| Crystal | Space group | Case | Functional | Remark | Result |
|---|---|---|---|---|---|
| MoNbGe4 | C2/m | vanadium substitutional on Mo, 1 of 6 replaced | hybrid DFT (HSE06) | - | density of states within about 0.4 eV of the Fermi level 0.260 states/eV per atom |
| Pt2La3Si4 | C2/m | neutral Va_La (site 1 of 2), calculated in a cell of 27 atoms | HISS | - | density of states within about 0.4 eV of the Fermi level 0.413 states/eV per atom |
| δ-Ni2Al3 | P-3m1 | Pb_Ni, 1 of 12 replaced | hybrid DFT (HSE06) | - | density of states within about 0.4 eV of the Fermi level 0.172 states/eV per atom |
| InAu2Pd | I-4m2 | neutral Va_Au (site 2 of 2), calculated in a cell of 32 atoms | DFT-PBEsol | - | density of states within about 0.4 eV of the Fermi level 0.347 states/eV per atom |
| AlMo6Ti | C2/m | neutral Va_Mo (next to 3 Al, 10 Mo and 1 Ti), calculated in a cell of 24 atoms | r²SCAN+rVV10 | - | density of states within about 0.4 eV of the Fermi level 0.749 states/eV per atom |
| Co6CaSb4 | P-6m2 | - | DFT-PBEsol | - | density of states within about 0.4 eV of the Fermi level 0.824 states/eV per atom; spin polarisation near the Fermi level -5.94 %; largest spin moment on one atom 0.205 μB |
| Ni2In3 | P-3m1 | W substituting for Ni, 1 in 12 | DFT (r2SCAN) | - | density of states within about 0.4 eV of the Fermi level 0.413 states/eV per atom |
| PtMg2SrGe | I4mm | Ag_Mg, 1 of 10 replaced | DFT-PBEsol | - | density of states within about 0.4 eV of the Fermi level 0.487 states/eV per atom |
| CuPd8Y3 | Cm | neutral C_i, calculated in a cell of 36 atoms | optB88-vdW | - | density of states within about 0.4 eV of the Fermi level 0.455 states/eV per atom |
| TiCo2NiSi2 | Pmn21 | neutral Co vacancy (4-fold site), 24-atom cell | DFT-PBEsol | - | density of states within about 0.4 eV of the Fermi level 0.733 states/eV per atom |
| hexagonal Ta2N | P-31m | P_N (site 2 of 2), 1 of 9 replaced | TM | - | density of states within about 0.4 eV of the Fermi level 0.391 states/eV per atom |
| PtBa6Sb2 | P31m | Ge_Sb, 1 of 6 replaced | TM | - | density of states within about 0.4 eV of the Fermi level 0.919 states/eV per atom |
| β-GaTe | - | Zn_Te, 1 of 16 replaced | rVV10 | - | density of states within about 0.4 eV of the Fermi level 0.138 states/eV per atom |
| Ti3GeN2 | P63/mmc | As_N, 1 of 16 replaced | DFT (LDA) | - | density of states within about 0.4 eV of the Fermi level 0.493 states/eV per atom |
| NbVTaTiO8 | Pmm2 | - | AM05 | - | density of states within about 0.4 eV of the Fermi level 0.401 states/eV per atom; spin polarisation near the Fermi level 29.55 %; largest spin moment on one atom 1.242 μB |
| Fe4AlSi3 | P4/mmm | - | DFT (r2SCAN) | - | density of states within about 0.4 eV of the Fermi level 0.450 states/eV per atom |
| Co2CaBP | I4mm | Mn_Co, 1 of 10 replaced | hybrid DFT (HSE06) | - | density of states within about 0.4 eV of the Fermi level 0.261 states/eV per atom |
| Pt2VS6 | P-3m1 | Sb_V, 1 of 4 replaced | DFT (r2SCAN) | - | density of states within about 0.4 eV of the Fermi level 0.260 states/eV per atom; spin polarisation near the Fermi level 49.14 %; net spin moment of the cell 3.929 μB; largest spin moment on one atom 1.380 μB |
| MoNb2TaS8 | Pmm2 | neutral Va_S (site 3 of 4), calculated in a cell of 24 atoms | rVV10 | doubtful: the average over energy may be far from the value at the Fermi level itself, and can even change the other way | density of states within about 0.4 eV of the Fermi level 0.563 states/eV per atom |
| YRhAl5 | P4/mmm | neutral Y-on-Al antisite (11-fold site), 56-atom cell | DFT-PBEsol | doubtful | density of states within about 0.4 eV of the Fermi level 0.283 states/eV per atom |
| NiCu2Al | P4/mmm | In substituting for Al, 1 in 8 | r²SCAN+SOC | - | density of states within about 0.4 eV of the Fermi level 0.410 states/eV per atom |
| Ta5WAl2C4 | P-3m1 | - | r²SCAN+SOC | - | density of states within about 0.4 eV of the Fermi level 0.301 states/eV per atom |
| Al4NiSc | P21/m | - | AM05 | - | density of states within about 0.4 eV of the Fermi level 0.330 states/eV per atom |
| Mo2Rh5Co | Amm2 | - | hybrid DFT (HSE06) | - | density of states within about 0.4 eV of the Fermi level 0.470 states/eV per atom; spin polarisation near the Fermi level 9.99 %; largest spin moment on one atom 2.271 μB |